At the HSE level, a neutral C interstitial (C<sub>i</sub>) in Al<sub>10</sub>Cu<sub>4</sub>Ru [I4/mmm] (30-atom supercell, referenced to the pure elements) (remark: doubtful: it includes the strain energy of another functional's geometry) shows an E<sub>f</sub> of 1.2 eV.
According to LDA (VWN), BiIn<sub>2</sub>Hg<sub>4</sub>Sr<sub>2</sub>Sb [Cm] (remark: doubtful: it includes the strain energy of another functional's geometry) has an E<sub>mix</sub> (ref. SrHg<sub>2</sub>InBi and SrHg<sub>2</sub>InSb, both C2/m) of 1.045 meV atom⁻¹.
At the r²SCAN level, HfZrSe4 [Pc] shows a mean interatomic distance between zirconium and its 7 nearest neighbouring atoms of 2.762 angstrom and a mean interatomic distance between hafnium and its 7 nearest neighbouring atoms of 2.741 angstrom.
According to r²SCAN+rVV10, a neutral Fe vacancy defect (Vac<sub>Fe</sub>) in Sn<sub>2</sub>GaFe<sub>3</sub> [P6/mmm] (36-atom supercell, referenced to the pure elements) (remark: doubtful: it includes the strain energy of another functional's geometry) has an E<sub>f</sub> of 1.3 eV.